First-principles data

| Crystal | Symmetry | Theory | Plasma frequency [eV] | Root-mean-square Fermi velocity [×10⁵ m/s] | ρ0 × λ [×10⁻¹⁶ Ω m²] | Lowest Drude plasma frequency [eV] | ωp,max [eV] | ρλ along the most favorable axis [×10⁻¹⁶ Ω m²] |
|---|---|---|---|---|---|---|---|---|
| Ag4ZrY | P4/mmm, no. 123 | DFT-r2SCAN | 3.08 | 4.89 | 26.8 | 1.79 | 3.56 | 20.6 |